| Compound | Space group | System | Method | Remark | Result |
|---|---|---|---|---|---|
| wurtzite GaN | - | pair made of a Ga monovacancy and H at an interstitial site, charge +1, spin 3/2, about Cs symmetry | r2SCAN on HSE06 geometries | a state with opposed spins is lower; the ground state is unsure | total spin-up minus spin-down population of the Ga atoms -0.05 electrons; total spin-up minus spin-down population of the H atoms 0.03 electrons; total spin-up minus spin-down population of the N atoms 3.01 electrons |
| monoclinic ZnGaInO4 | P2/m | Ga-site Tc, Ga and Zn ordered in rows, charge +3, spin 1/2, about Cs symmetry | PBEsol on HSE06 geometries | - | total spin-up minus spin-down population of the Ga atoms 0.01 electrons; total spin-up minus spin-down population of the In atoms 0.01 electrons; total spin-up minus spin-down population of the O atoms 0.34 electrons; total spin-up minus spin-down population of the Tc atoms 0.64 electrons; total spin-up minus spin-down population of the Zn atoms 0.00 electrons |